Calculated properties

TaNb₂Cr₂Mo in Cmmm, (010) plane strained biaxially by -2.4% by CHGNet 0.3.0 (machine-learned potential) → strain energy E_s 17.09 meV atom⁻¹, mean in-plane stress σ_∥ (positive = tensile) -7.814 GPa
cubic sodium antimonide, (001) plane strained biaxially by +2.25% by GGA-PBEsol → strain energy E_s 1.280 meV atom⁻¹, mean in-plane stress σ_∥ (positive = tensile) 0.360 GPa
CaV2O6 in C2/m, +1% uniaxial strain along [001], other dimensions held by GGA-PBEsol (remark: doubtful: a control may not isolate what it is meant to, or may not be quite as described) → strain energy E_s 0.364 meV atom⁻¹, uniaxial stress (+ tensile, − compressive) 0.899 GPa
Zn₂SSe in I4̄2d, (110) plane strained biaxially by -1% by r2SCAN-L → strain energy E_s 1.860 meV atom⁻¹, mean in-plane stress σ_∥ (positive = tensile) -1.292 GPa
MgS in P42/mnm, -2% biaxial strain in the (110) plane by PET-MAD-S 1.6+D3(BJ) (machine-learned potential) → strain energy E_s 5.829 meV atom⁻¹, mean in-plane stress σ_∥ (positive = tensile) -1.972 GPa
YTeH in P-6m2, -2.4% uniaxial strain along [0001] by r2SCAN+rVV10 → strain energy E_s 5.045 meV atom⁻¹, uniaxial stress (+ tensile, − compressive) -3.404 GPa
Cs2CaCd2Se4 in C2/m, -3% biaxial strain in the (010) plane by r²SCAN → strain energy E_s 8.907 meV atom⁻¹, mean in-plane stress σ_∥ (positive = tensile) -1.509 GPa
Mg₂CoSn in P6₃/mmc, uniaxial strain ∥ [112̄0]: +2%, transverse dimensions constant by SevenNet-0 (machine-learned potential) → strain energy E_s 2.644 meV atom⁻¹, uniaxial stress (+ tensile, − compressive) 2.267 GPa
K₂PbSTe in P2₁/m, shear strain of +1.2% between the [100] and [010] directions by GGA-PBEsol → strain energy E_s 0.058 meV atom⁻¹, tangential stress 0.041 GPa
cubic antiperovskite Mg₃NSb, (001) plane strained biaxially by -1.6% by LAK → strain energy E_s 4.842 meV atom⁻¹, mean in-plane stress σ_∥ (positive = tensile) -3.020 GPa
CsC₂O₂ in C2/m, uniaxial strain ∥ [010]: +2.4%, transverse dimensions constant by r²SCAN → strain energy E_s 1.527 meV atom⁻¹, uniaxial stress (+ tensile, − compressive) 1.059 GPa
Sr₂Ga₂Al₂TeS₇ in Cm, +1.2% [100] uniaxial strain by PET-OMAD-S (machine-learned potential) → strain energy E_s 0.492 meV atom⁻¹, uniaxial stress (+ tensile, − compressive) 0.551 GPa